First-principles data

## cubic TaAg3S4 (P-43m)
r²SCAN results
formation energy: -0.55 eV per atom

## (01-11)-oriented trigonal Pd2Fe surface (P-3m1)
r²SCAN results
work function: 4.83 eV

## (112)-oriented tetragonal Cd5Tl2Te8 surface (I-4m2)
r²SCAN+rVV10 results
ionization potential: 5.23 eV

## triclinic Bi7La7CaTeO32 (P1)
r²SCAN results
density: 7.37 g/cm³
energy above competing phases: 38 meV/atom
cohesive energy: 5.01 eV/atom

## tetragonal Al2CuAgTe4 (I-4)
r²SCAN+rVV10 results
formation energy: -0.39 eV per atom

## Rb2AgVSe4 (Fddd)
DD-r²SCANH with spin-orbit coupling results
theoretical band gap: 2.52 eV

## tetragonal HgCuAgGeSe4 (I-4)
HSE06+D3 results
theoretical least direct gap: 0.56 eV
theoretical band gap with spin-orbit coupling: 0.48 eV
density: 6.62 g/cm³
energy above competing phases: 14 meV/atom

## tetragonal BiSn2Pt3Hf2Lu (I-4m2)
r²SCAN results
formation energy: -1.08 eV per atom

## RbSb (P21/c)
r²SCAN+rVV10 results
density: 4.16 g/cm³
energy above competing phases: -43 meV/atom
cohesive energy: 2.38 eV/atom
experiment: RbSb (P212121): density 4.08 g/cm³ (X-ray)

## CaFe15InSi15O48 (P1)
r²SCAN+U results
remark: the magnetic order is undecided
largest atomic moment: 3.93 μB
magnetisation: 0.00 T

## tetragonal Bi2Sr3BaO (I4mm)
r²SCAN+rVV10 results
bulk modulus: 38 GPa

## (010)-oriented monoclinic ordered Ga0.5Al0.5Te surface (Cm)
r²SCAN+rVV10 results
remark: perhaps lowered by a distortion
surface energy: 0.57 J/m²

## orthorhombic PdCo (Cmcm)
r²SCAN results
formation energy: 0.03 eV per atom

## monoclinic V4ThDy3O12 (P21/m)
r²SCAN results
bulk modulus: 195 GPa

## monoclinic LiGeO2F (C2/m)
r²SCAN+rVV10 results
theoretical band gap: 4.79 eV

## tetragonal LiKSbH (P4/nmm)
HSE06 results
theoretical least direct gap: 1.54 eV
theoretical band gap with spin-orbit coupling: 1.31 eV

## spinel CdY2S4 (Fd-3m)
r²SCAN results
shear modulus: 24 GPa
Young's modulus: 65 GPa

## (10-2)-oriented triclinic IrSn6Ga23O48 surface (P1)
r²SCAN results
surface energy: 0.91 J/m²

## triclinic V8Hf3KO24 (P1)
HSE06 results
formation energy: -2.76 eV per atom

## monoclinic MnLi15O7N (Pm)
r²SCAN results
lowest optical vibration at Γ: 89 cm⁻¹

## hexagonal Re2W5C7 (P-6m2)
r²SCAN results
density: 15.85 g/cm³
energy above competing phases: 97 meV/atom
cohesive energy: 7.78 eV/atom
states at Fermi level: 0.17 per eV per atom

## Zn16TlGe8Si8As31 (P1)
r²SCANh results
density: 5.14 g/cm³

## chalcopyrite zinc silicon nitride, element: Si
r²SCAN, with a core hole results
mean Si 2p3/2 binding energy with a core hole: 99.33 eV
range of the Si 2p3/2 binding energies over the sites: 0.00 eV

## brookite TiO2 (Pbca)
r²SCAN+U results
formation energy: -3.30 eV per atom
experiment: formation enthalpy -941.8 kJ/mol (brookite, 298 K)

## monoclinic ordered CsGa0.5Al0.5TiO4 (P21)
HSE06 results
theoretical least direct gap: 6.11 eV
theoretical band gap with spin-orbit coupling: 6.08 eV

## tetragonal NbO5As (P4/n)
r²SCAN results
net magnetic moment: 0.00 μB per atom

## orthorhombic SnTi2N (Pmmn)
r²SCAN results
net magnetic moment: 0.00 μB per atom

## Mg5Rh2Pt4Tl (P4/mmm), (110) surface
r²SCAN results
adsorption energy of whole H2S in r2SCAN: -0.85 eV

## triclinic Sc8CaSiS10 (P-1)
r²SCAN results
formation energy: -2.07 eV per atom

## (301)-oriented orthorhombic BeZnHgTe3 surface (C2221)
r²SCAN+rVV10 results
surface energy: 0.40 J/m²

## tetragonal Zr2SiO6 (I41/a)
HSE06 results
theoretical band gap: 5.62 eV

## Zr16N17 (P-1), (104) surface
r²SCAN results
adsorption energy of whole H2O in r2SCAN: -0.95 eV